Simulation summary

With GGA-PBEsol, we obtain for H solute atom at the [1-10]-axis Σ11 symmetric tilt CSL boundary on the (113) plane of fcc Au (solute concentration at the boundary of 1 atom/0.71 nm²) (remark: the same calculation in r2SCAN missed its lab check) a solute binding energy at the most stable site relative to an interstitial site in bulk Au, negative if bound of -0.23 eV.